Simulation summary

We ran MACE-MPA-0 (machine-learned potential) on RuCo3Si4 (R3) (+2% (0001) biaxial strain) and found that its atomic volume is 12 Å³ per atom. When L12 Cu3Ag (Pm-3m) (+1% (001) biaxial strain) is calculated with DFT-PBEsol, the lowest zone-centre optic mode frequency (negative when imaginary) is 128.2 cm-1. We ran PET-MAD-S 1.6 (machine-learned potential) on WRuO4 (Cmmm) (+1.2% (001) biaxial strain) and found that its strain-induced change in total energy is 2.956 meV atom⁻¹ and its average in-plane stress (tensile positive) is 3.752 GPa. When Pb2ZrTiO6 (lead zirconate titanate 50/50) (I4mm) (uniaxially strained by +0.8% along [001]) is calculated with DFT-PBE, the atomic volume is 14 Å³ per atom. We ran DFT-PBE on RuCoAl2 (P4/mmm) and found that its C13 is 132.1 GPa, its C33 is 317.4 GPa, its C44 is 123.7 GPa, its ħω_p (directional average) is 5.080 eV, its bare in-plane plasma frequency ωp,ab is 5.226 eV and its intraband plasma energy for polarisation parallel to the c axis is 4.775 eV. We ran GW (G₀W₀@PBE) on PbSiC2 (P63mc) and found that its computed band gap is 1.2 eV. We ran PET-OMAD-S (machine-learned potential) on Hf6CN3 (Pm) (+0.75% (100) biaxial strain) and found that its atomic volume is 14 Å³ per atom. We ran DFT (LDA) on ordered CoSi0.5Ge0.5 (P4/mmm) (uniaxially strained by +2% along [110]) and found that its density of electronic states g(E) within roughly 0.2 eV on either side of the Fermi level is 0.861 states/eV per atom, its average vF is 3.041 10⁵ m/s, its spin polarisation of the electronic states near the Fermi level is -33.20 %, its largest local magnetic moment (spin contribution) is 0.398 μB, its strain-induced change in total energy is -1.605 meV atom⁻¹ and its σ (uniaxial, tension positive) is -1.099 GPa. We ran BLYP on TiSi3O8 (P3m1) and found that its hole eff. mass (directional harmonic avg.) is 1.504 m_0. We ran DFT-r2SCAN on NiPdGe2 (Pmn21) (-3% biaxial strain in the (001) plane) and found that its cell parameter a is 3.414 Å, its unit-cell parameter b is 5.391 Å, its unit-cell edge length c is 6.271 Å, its crystal density is 8.931 g cm⁻³, its ⟨dNN⟩ is 2.403 Å and its distance from nickel to the closest atom in its first coordination shell is 2.420 Å. When NaAlSi (P4/nmm) (uniaxially strained by +1.5% along [001], zero transverse strain) is calculated with DFT (LDA), the density of electronic states g(E) within roughly 0.2 eV on either side of the Fermi level is 0.147 states/eV per atom, the strain-induced change in total energy is 0.995 meV atom⁻¹ and the σ (uniaxial, tension positive) is 1.013 GPa. We ran DFT-PBE on 2H-Si0.5Ge0.5 and found that its atomic volume is 22 Å³ per atom.